Computed values

Q: What does PBEsol give for AlYO3 (R32, #155) (remark: doubtful)?
A: The hole mass (harmonic mean over directions) is 1.681 m_e.

Task: estimate the r2SCAN result for a neutral Se vacancy (site 2 of 5) in Cd6Se5Te (P3m1, #156) (relative to the pure elements, supercell of 36 atoms).
Answer: defect formation energy 3.13 eV

Task: estimate the PBE+D3(BJ) result for SrH4O3 (Pmc21, #26) (remark: doubtful).
Answer: hole mass (harmonic mean over directions) 3.106 m_e

Q: What does LDA give for a (110) surface slab of InSb (thickness ≈ 11 Å, P substituted for the outermost Sb)?
A: The electron affinity is 4.60 eV.